Calculated properties

When Sr2GaTaO6 [R-3] is calculated with r2SCAN, the density is 7.07 g/cm³, the energy above competing phases is -35 meV/atom and the cohesive energy is 6.19 eV/atom.
We ran r2SCAN on Al₃BC [P6₃/mmc] and found that its density is 2.85 g/cm³ and its cohesive energy is 5.11 eV/atom.
We ran r2SCAN on AuInBi [F4̄3m] and found that its density is 10.82 g/cm³, its cohesive energy is 2.77 eV/atom and its states at Fermi level is 0.58 per eV per atom.
We ran r²SCAN+rVV10 on BaHgSe2 [Pnma] and found that its density is 6.77 g/cm³ and its cohesive energy is 3.44 eV/atom.
When CsNi3S4 [P6/mmm] is calculated with r²SCAN+rVV10, the density is 4.03 g/cm³, the energy above competing phases is 36 meV/atom, the cohesive energy is 4.17 eV/atom and the states at Fermi level is 0.79 per eV per atom.
When ReOs₂B [P3m1] (treated as non-magnetic) is calculated with r2SCAN, the density is 19.44 g/cm³, the cohesive energy is 7.64 eV/atom and the states at Fermi level is 0.39 per eV per atom.
We ran r2SCAN on LiBaBr₃ [Pnma] and found that its density is 4.40 g/cm³, its energy above competing phases is 26 meV/atom and its cohesive energy is 3.72 eV/atom.
When TlCuTe [Pnma] is calculated with r2SCAN, the density is 7.93 g/cm³, the energy above competing phases is 24 meV/atom and the cohesive energy is 2.95 eV/atom.